DFT results

Q: What does PBEsol on rescaled r2SCAN geometries give for interstitial carbon paired with off-centre substitutional chlorine on the ruthenium site in ruthenium metal (Ru) [P6₃/mmc] (supercell of 96 sites, d(C–Cl) = 3.51 Å, no host neighbors in common, CN(C–Ru) = 6, CN(Cl–Ru) = 3) (remark: not checked against measurements; may include binding to the vacancy beside Cl; the interaction reaches far, so further shells and periodic images may matter)?
A: The binding energy (positive for attraction) is 0.238 eV.

Q: What does rev-vdW-DF2 give for Al(iPr-amd)Cl₂ on the Al-terminated NiAl(100) surface (iPr-amd: N,N'-diisopropylacetamidinate)?
A: The ΔE_ZPE,ads is -0.05 eV, the Bader charge on the adsorbate (net) is -2.94 e, the work function shift on adsorption at 1 adsorbate per 1.49 nm² is -0.31 eV and the highest adsorbate normal-mode frequency (harmonic approximation) is 3079 cm^-1.

Task: estimate the LAK with a full core hole on r2SCAN geometries result for an O atom (neighbours Zn at 1.87 Å (which has 3 O), Zn at 1.94 Å (4 O), Zn at 2.03 Å (4 O), Zn at 2.14 Å (4 O); 2.28 Å from the defect) at an O vacancy (charge +2; the missing O was bonded to 1 In and 2 Zn; nearest metals Zn at 2.1 Å, Zn at 2.1 Å, In at 2.5 Å, In at 3.4 Å and Zn at 3.5 Å) in a-InZnO (In:Zn = 1:1) (1 eV line broadening, absolute energy scale set by the measured peak of ZnO) (remark: not checked against measurements; a learned potential made the glass).
Answer: oxygen K-edge photoabsorption cross section at peak 1 of 4 0.77 Mb, O K-edge absorption cross section at the 2nd of 4 peaks 1.10 Mb, absolute height of the 3rd of 4 oxygen K-edge absorption peaks 0.48 Mb and O K-edge XAS peak cross-section (peak 4 of 4) 0.42 Mb

Q: What does transition-state theory on r2SCAN+rVV10 with PBEsol's prefactor give for an isolated Bi adatom on Hf(0001) (remark: this method missed its lab check on barriers; the slab's magnetism may be an artefact; only a scale, as the barrier is under 3 kT)?
A: The adatom hop rate per path along the easy diffusion direction at 250 °C is 6.7e+10 s⁻¹ and the adatom hop rate per path along the easy diffusion direction at 400 °C is 1.2e+11 s⁻¹.